Simulation summary

compound, system, theory, remark, "lowest single-hop barrier (charge -1, from H on metal to a hydroxyl) [eV]"
interstitial H in amorphous In-Ga-Sn oxide (In:Ga:Sn = 1:1:1), mean over sites, HISS, a learned potential made the glass; not checked against measurements; in r2SCAN it would probably ionise first at some sites; a larger cell would probably lower r2SCAN's barrier at some sites, 1.28